DFT results

When (Y, Mo) co-doped monoclinic ZrO₂ (P21/c) with 12.5% Y and 6.25% Mo on the cation sites (stress-free, one quasi-random Zr26Y4Mo2O64 cell) is calculated with r2SCAN+rVV10 (remark: not checked against measurements), the shortest pseudocubic lattice parameter is 5.147 Å, the intermediate pseudocubic lattice parameter is 5.255 Å and the longest pseudocubic lattice parameter is 5.288 Å.